{"compound": "NaCuOsO₅", "space_group": "#15", "method": "DFT-r2SCAN", "DOS(EF) (with SOC) [per eV per atom]": 0.05, "cohesive energy including spin-orbit coupling [eV atom⁻¹]": 4.50}
{"compound": "La₈Si₅Bi", "space_group": "#82", "method": "DFT-r2SCAN", "DOS(EF) (with SOC) [per eV per atom]": 0.62}
{"compound": "Ba8AgAu2", "space_group": "C2/m", "method": "DFT-r2SCAN", "DOS(EF) (with SOC) [per eV per atom]": 1.01}
{"compound": "MgW₄Ir₅", "space_group": "#123", "method": "DFT-r2SCAN", "DOS(EF) (with SOC) [per eV per atom]": 0.46, "cohesive energy including spin-orbit coupling [eV atom⁻¹]": 6.71}